First-principles data

Q: What does HSE06 give for S substituting for B (next to 1 B and 2 C) in YB2C in Pbam (1 in 16)?
A: The DOS within ~0.4 eV of E_F is 0.174 states/eV per atom.

Task: estimate the MS-PBEl result for Sc3SiSe2 in Immm (remark: doubtful: it includes the strain energy of another functional's geometry).
Answer: ΔE_f -1.37 eV/atom

Q: What does HISS give for Co5RuGe2Si in Amm2?
A: The DOS within ~0.4 eV of E_F is 0.173 states/eV per atom, the spin polarisation in the vicinity of the Fermi level is 7.88 % and the maximum atom-resolved spin moment is 1.882 μB.

Task: estimate the r2SCAN result for Au3Ag2 in I4/mmm.
Answer: ΔE_f -0.06 eV/atom

Q: What does PET-OMat-S (machine-learned potential) give for the Ca3CuIn3Si2 (10-10) surface in P-62m (film 6.2 angstroms in thickness)?
A: The E_surf is 0.86 J/m2.

Task: estimate the r2SCAN+rVV10 result for the Ta7Cr6 (10-11) surface in R-3m (film 12.6 angstroms in thickness).
Answer: work function Φ 4.24 eV

Q: What does HSE06 give for the point defect Ge_Si in Nb5Si2P in Fmmm (1 out of 8)?
A: The ΔE_sub is 0.69 eV.

Q: What does r2SCAN give for PbCd3Se2Te2 in Cm?
A: The cell length a is 16.31 Å, the lattice constant b is 4.480 Å and the lattice constant c is 7.679 Å.

Q: What does PBEsol give for ScTiCo2 in Fm-3m?
A: The V/N is 13.6 Å³/atom.

Q: What does LDA give for Sn6GeO8 in P63mc?
A: The calculated largest spacing between adjacent energy levels near the Fermi level is 1.788 eV and the calculated gap between the highest occupied and lowest unoccupied levels is 1.788 eV.

Task: estimate the PBEsol result for LaFeIn5 in P4/mmm (remark: not the ground state).
Answer: DOS within ~0.4 eV of E_F 0.701 states/eV per atom, spin polarisation in the vicinity of the Fermi level -39.76 % and maximum atom-resolved spin moment 1.447 μB

Task: estimate the mTASK result for SnPt2O6 in C2/m (remark: doubtful).
Answer: hole effective mass (harmonic mean over directions) 2.257 m₀

Q: What does r2SCAN+D3(BJ) give for the (11-20) surface of Ba2AuP in R-3m (4.6 Å film)?
A: The E_vac − E_CBM is 1.85 eV.

Task: estimate the r2SCAN+SOC result for SrCa2Zn2 in I4/mmm.
Answer: DOS within ~0.2 eV of E_F 0.905 states/eV per atom

Q: What does r2SCAN give for a (100) slab of indium antimony telluride (In3SbTe2) in Immm (film 4.3 angstroms in thickness)?
A: The average distance from each atom to its closest neighbor is 2.871 Å, the separation of the film's two opposite outermost atomic planes is 3.746 Å and the separation of the closest pair of atoms is 2.842 Å.

Q: What does r2SCAN give for a neutral Sn vacancy (4-fold site) in Sr2Rh4Sn3Bi in P-4m2 (30-atom cell)?
A: The average displacement of first-nearest-neighbor atoms away from the defect site is 0.131 Å and the largest displacement magnitude among host-lattice atoms is 0.175 Å.

Q: What does HSE06 give for the (110) surface of Co4PtAl5 in P4/mmm (5.9 Å film)?
A: The calculated bandgap energy is 0.00 eV.

Q: What does r2SCAN give for CoNiP in P4/nmm?
A: The V/N is 10.7 Å³/atom.

Q: What does LAK give for a neutral Pd interstitial in LaPd6Bi in P4/mmm (32-atom cell)?
A: The DOS within ~0.4 eV of E_F is 0.380 states/eV per atom.

Q: What does PBEsol give for the AuCuF6 (010) surface in P21/c (film 11.0 angstroms in thickness)?
A: The work function Φ is 8.52 eV.

Task: estimate the r2SCAN result for a (100) slab of iridium diboride (IrB2) in Pmmn (film 4.7 angstroms in thickness).
Answer: DOS within ~0.2 eV of E_F 0.301 states/eV per atom

Task: estimate the HSEsol result for the neutral point defect V_Ni in Y5Ni2As in Fmmm (periodic cell with 32 atoms).
Answer: DOS within ~0.4 eV of E_F 0.661 states/eV per atom

Q: What does r2SCAN give for Ca4Co4SiGeN2 in C2/m?
A: The theoretical density is 4.345 g/cm^3, the average distance from each atom to its closest neighbor is 2.084 Å, the cell length a is 7.121 Å, the lattice constant b is 8.775 Å, the lattice constant c is 7.122 Å and the ∠(a, c) of the conventional cell is 115.7 degrees.

Q: What does r2SCAN give for the Cu2Ge3O8 (100) surface in C2/m (film 4.8 angstroms in thickness) (remark: not the ground state)?
A: The calculated bandgap energy is 0.44 eV.